Calculated properties

DD-PBE0 on HSE06 geometries run on 4H-SiC [P63mc], vacancy of Si next to interstitial O, 4H polytype, charge +1, spin 1/2, on the hexagonal site of Si, about Cs symmetry, nucleus: C with 4 Si at 1.88 to 1.89 Å, 2.89 Å from the atom with the most spin (remark: a lower, rearranged state exists) finished: isotropic ¹³C hyperfine coupling a = 14.6 MHz, axial ¹³C hyperfine coupling b (A∥ = a + 2b) = 4.50 MHz, net spin on the atom (in its Voronoi cell) = 0.041 electrons
r2SCAN run on NiSi [Pnma, No. 62], free-standing [010] nanowire (d = 1.65 nm), Ni30Si30 per period, 60 atoms in total finished: share of the bulk's bonds lost in the ideal cut (bonds of up to 2.72 Å) = 15 %, share of undercoordinated atoms in the ideal cut = 43 %